Simulation summary

crystal  space group  theory  mass density [g/cm^3]  average nearest-neighbor distance [Å]  unit-cell edge length a [Å]  b [Å]  length of lattice vector c [Å]  lattice angle β of the conventional cell [°]
CsLiO2  C2/c  DFT-r2SCAN  3.584  1.989  7.177  8.567  5.984  120.1